First-principles data

When Pm-3m ThTe(111) on P63/mmc Nb4AlC3(0001) is calculated with r²SCAN+rVV10, the work of separation is 2.61 J/m², the shortest distance across is 2.56 Å and the contact potential is -1.78 eV. We ran HSE06 + SOC on the junction between In₀.₈₇₅Al₀.₁₂₅P and In₀.₅Ga₀.₅As₀.₈₇₅P₀.₁₂₅ on a (110) In₀.₈₇₅Al₀.₁₂₅P substrate and found that its electron barrier from the first layer into the second is -0.355 eV, its hole barrier from the first layer into the second is -0.474 eV, its calculated first layer's gap is 1.665 eV and its calculated second layer's gap is 0.836 eV. When cubic V₃Sn(110) deposited on tetragonal InGaP₂(100) [zincblende (110)] is calculated with r²SCAN+rVV10 (remark: this method failed a lab check: work of separation), the work of separation is 4.02 J/m². We ran r2SCAN on the a-HfSiO₄/crystalline Pt₃V interface, interfacial oxygen 4.5 nm⁻² (remark: a learned potential made the glass) and found that its work function of the parted electrode is 5.895 eV and its unrelaxed work of separation is 1.752 J/m².